{"compound": "a-Be0.6Zr0.4O1.4 in contact with InP", "method": "dielectric-dependent PBE0", "remark": "a learned potential made the glass; this method failed its lab check", "calculated dielectric film band gap (Eg) [eV]": 6.447}
{"compound": "orthorhombic AlInN2(100) [wurtzite (11-20)]/cubic SiGe(110) interface", "method": "r2SCAN+rVV10", "work of separation per unit area [J/m2]": 2.19, "shortest interatomic distance across the interface [Å]": 1.71, "interface dipole Δ [eV]": -0.82}
{"compound": "amorphous Tm0.9Nb0.1O1.6 on Ge", "method": "r2SCAN", "remark": "a learned potential made the glass; this method failed its lab check", "dielectric film density [g/cm3]": 8.626, "high-frequency dielectric constant of the insulator": 3.927}
{"compound": "ML InSe supported on Bi(0001)", "method": "r2SCAN+rVV10", "unrelaxed separation energy per unit area [J/m2]": 0.249, "interfacial separation d_int [Å]": 3.303, "work function Φ of the contact [eV]": 4.132, "change in vacuum level upon adsorption of the 2D material [eV]": 0.201}
{"compound": "cubic SrMg(110)/tetragonal InGaAs2(100) [zincblende (110)] interface", "method": "r2SCAN+rVV10", "shortest interatomic distance across the interface [Å]": 2.89, "interface dipole Δ [eV]": -1.45}
{"compound": "tetragonal Ni2B(110)/yellow TlI(010) interface", "method": "r2SCAN+rVV10", "shortest interatomic distance across the interface [Å]": 2.52, "interface dipole Δ [eV]": 1.13}
{"compound": "Mn5Si3-type Ti5Si3(0001)/rhombohedral Th3N4(0001) contact", "method": "r2SCAN+rVV10 with HSE06 band edges", "remark": "this method failed a lab check: a barrier's change between two metals on one substrate", "n-type barrier height [eV]": 0.53, "p-type barrier height [eV]": 1.70}
{"compound": "cubic NaF(100)/orthorhombic perovskite BaTiO3(100) interface", "method": "r2SCAN+rVV10", "work of separation per unit area [J/m2]": 0.70, "shortest interatomic distance across the interface [Å]": 2.09, "interface dipole Δ [eV]": -1.42}
{"compound": "Zn0.625Mg0.375S0.375Se0.625/Cd0.4375Mg0.5625S0.8125Se0.1875 on GaAs(001)", "method": "HSE06+SOC", "conduction-band offset (Cd0.4375Mg0.5625S0.8125Se0.1875 minus Zn0.625Mg0.375S0.375Se0.625) [eV]": -0.346, "valence-band offset (Zn0.625Mg0.375S0.375Se0.625 minus Cd0.4375Mg0.5625S0.8125Se0.1875) [eV]": 0.399, "calculated bandgap of Zn0.625Mg0.375S0.375Se0.625 [eV]": 2.952, "calculated bandgap of Cd0.4375Mg0.5625S0.8125Se0.1875 [eV]": 3.005}
{"compound": "α-Ga2O3(0001) covered by OsB2", "method": "r2SCAN", "γ_int [J/m2]": 0.90}
{"compound": "PbHfO3/LaYO3 heterostructure on LaIn0.75Y0.25O3(001)", "method": "a dielectric-dependent hybrid+SOC", "valence-band offset (PbHfO3 minus LaYO3) [eV]": 0.723, "calculated bandgap of PbHfO3 [eV]": 3.096, "calculated bandgap of LaYO3 [eV]": 6.886}
{"compound": "TiAl(101) on ZrSiO4(100) (zircon structure)", "method": "r2SCAN+rVV10", "equilibrium interface separation deq [Å]": 1.67}